Calculated properties

Within r2SCAN ΔSCF, a metal with a share of the trapped electrons at interstitial H (charge -1; with two electrons trapped on metals) in amorphous InGaZnO4 (remark: not checked against measurements; a learned potential made the glass; some sites may ionize in a larger cell; some sites include a lasting rearrangement of the glass; most sites are probably less stable than at charge +1) is found to have a 1σ of the Ga 2p CLS (N = 18 sites with Ga as that atom) of 0.24 eV.